Q³ α-cristobalite SiO₂(101) surface (4.9 SiOH nm⁻²), band of the O-H stretch of weakly hydrogen-bonded OH bonded to Hf and Si (one mode per cell) at the reacting site after the step Hf-O-H* + ZrCl4 → Hf-O-ZrCl3* + HCl (earlier: HfCl4 binds at O-H and loses Cl as HCl, then H2O replaces the grafted group's Cl with OH, releasing HCl (three times)), A_cell = 1.6 nm² / r²SCAN+rVV10 (remark: such values missed their lab check in r2SCAN+rVV10; the product may have lower forms; rough for a hydrogen-bonded group) / anharmonic wavenumber (Morse estimate) 3348 cm-1
the reaction N2H4* → NH2NH* + H* on Mo(110) precovered with 12.5 NH per nm², 1.12 nm² cell / RPBE//rev-vdW-DF2 (remark: the barrier may be too high, as the path starts above the reactants' lowest state) / reverse activation barrier from the separately adsorbed products 1.65 eV / energy of the transition state less that on the clean surface, both relative to the gas 1.72 eV
diffusion of the Al vacancy along the Σ11 (113)[1-10] symmetric tilt grain boundary in L12 Al3Sc / DFT-PBEsol (remark: not checked against measurements) / migration barrier (along [1-10]) 0.64 eV / migration barrier (along [33-2]) 1.12 eV / migration barrier in the easiest direction minus the bulk's -0.35 eV / migration barrier in the easiest direction minus the bulk's, plus the segregation energy -0.31 eV
Ru(cyclo[C(CH2CH2)CHCHCHCH])(dmpd) adsorbed on Ru(10-11), dmpd: 2,4-dimethylpentadienyl / rev-vdW-DF2 (remark: this method missed its lab check) / formation energy (against Ru(s), CH4(g) and H2(g)) 9.48 eV
Zr3Al (Pm-3m), 0.2 at.% excess Al / r²SCAN + transition-state theory with r²SCAN vibrations (remark: this method missed its lab check on diffusion in compounds; leaves out a mechanism that could be faster; a lower path may exist) / Arrhenius activation energy at 300 °C of the net-transport (not tracer) diffusivity of Zr 2.97 eV / log10 of the net-transport (not tracer) diffusivity of Zr in cm²/s at 100 °C -41.6 / log10 of the net-transport (not tracer) diffusivity of Zr in cm²/s at 300 °C -27.7 / log10 of the net-transport (not tracer) diffusivity of Zr in cm²/s at 400 °C -23.8 / prefactor of the net-transport (not tracer) diffusivity of Zr 0.03 cm²/s / activation volume of the net-transport (not tracer) diffusivity of Zr 0.63 atomic volumes
excess carbon atom in a-TaN, in one cell, at the most stable site, with nearby atoms Ta 2.15, Ta 2.17, Ta 2.18, Ta 2.20, Ta 2.22, Ta 2.35 Å away, without zero-point energy / DFT-r2SCAN (remark: not checked against measurements; a learned potential made the glass) / solution energy at the most stable site (per atom, from diamond) -0.71 eV
SiHF on Si-terminated NiSi₂(111) / rev-vdW-DF2 / net Bader charge on the adsorbate 0.04 e / work function change on adsorption (one adsorbate per 1.15 nm²) 0.29 eV / highest harmonic wavenumber of the adsorbate 2100 cm-1
dissociation of adsorbed AlBr₃ into adsorbed AlBr₂ and Br on W(110) / harmonic transition-state theory on RPBE//rev-vdW-DF2 (remark: a pose with a barely broken bond is lower) / log10 of the forward rate constant in s⁻¹ (200 °C) 12.2 / log10 of the forward rate constant in s⁻¹ (300 °C) 12.3 / log10 of the forward rate constant in s⁻¹ (400 °C) 12.3
the reaction C2* → 2 C* on Rh(211) / RPBE//rev-vdW-DF2 / activation barrier from the adsorbed reactant 1.40 eV
amorphous gallium zinc oxide with an atomic Ga:Zn ratio of 1:5, Zn atom (with a share of the trapped electrons; neighbours O at 1.95, 1.97 and 2.16 Å; nearest metal Zn at 2.55 Å; 1.59 Å from the defect) at an O vacancy (charge 0; the missing O was bonded to 4 Zn; nearest metals Zn at 1.6 Å, Zn at 1.7 Å, Zn at 1.7 Å, Zn at 1.9 Å and Zn at 3.7 Å) / DFT-r2SCAN (remark: such values missed their lab check; a learned potential made the glass) / quadrupole coupling C_Q of ⁶⁷Zn 18.1 MHz / field-gradient asymmetry η 0.29
reaction Al(N(CH3)2)2(iPr-amd)* → Al(N(CH3)2)(iPr-amd)* + N(CH3)2* on Al/Co-terminated CoAl(110), iPr-amd: N,N'-diisopropylacetamidinate / harmonic transition-state theory on RPBE//rev-vdW-DF2 (remark: the reactant is unbound in this method, so this means little) / log10 of the forward rate constant in s⁻¹ (200 °C) 7.7 / log10 of the forward rate constant in s⁻¹ (300 °C) 8.7 / log10 of the forward rate constant in s⁻¹ (400 °C) 9.4
gas-phase reaction Nb(OtBu)5 + NH3 → Nb(NH2)(OtBu)4 + tBuOH / ωB97M-V//PBE0-D3(BJ) (remark: not checked against measurements; the saddle lies below the separated products; the barrier from the reactants' complex may be much higher) / activation enthalpy at 298 K (one step, from separated reactants) 16.6 kJ/mol / Gibbs energy of activation at 298 K and 1 bar (one step, from separated reactants) 68 kJ/mol / Gibbs energy of activation at 500 K and 1 bar (one step, from separated reactants) 103 kJ/mol / Gibbs energy of activation at 700 K and 1 bar (one step, from separated reactants) 138 kJ/mol